DFT results

[r²SCAN] MoTiC2 (No. 160), Si dopant on a C site (Si_C) (site 2 of 2), 3.85% Si: D(E) averaged from about 0.4 eV below to about 0.4 eV above E_F = 0.103 states/eV per atom
[OFR2] pyrite iridium oxide, Cd dopant on an Ir site (Cd_Ir), 12.5% Cd: D(E) averaged from about 0.4 eV below to about 0.4 eV above E_F = 0.610 states/eV per atom
[BEEF-vdW] InZr4Te8 (No. 166), neutral N interstitial (N_i), 26-atom cell: D(E) averaged from about 0.4 eV below to about 0.4 eV above E_F = 0.358 states/eV per atom
[SCAN+rVV10] 6R-TaSe2 (R3m), As substituting for Se (site 1 of 4), 1 in 16 (remark: doubtful: the cells may differ in a second way, such as a distortion that only some of them made, so their differences needn't come from the stated change): D(E) averaged from about 0.4 eV below to about 0.4 eV above E_F = 0.493 states/eV per atom